## tetragonal BaMgBiF in P4/nmm, mobile electrons
r²SCAN + spin-orbit coupling results
remark: The undoped crystal's own electrons and holes change the coefficient by 10 μV/K or more up to 10¹⁸ per cm³ at 900 K, and the second set's often at heavier doping and lower temperature too. Those values hang on the gap, and on giving electrons and holes the same relaxation time. r2SCAN usually makes a gap too narrow. HSE06 gives these bands a gap of 0.90 eV
Seebeck coefficient at 900 K (doping 1e+18 per cm³): -456 μV/K
Seebeck coefficient at 900 K (doping 1e+19 per cm³): -370 μV/K
Seebeck coefficient at 900 K (doping 1e+20 per cm³): -203 μV/K
Seebeck coefficient at 900 K (doping 1e+21 per cm³): -100 μV/K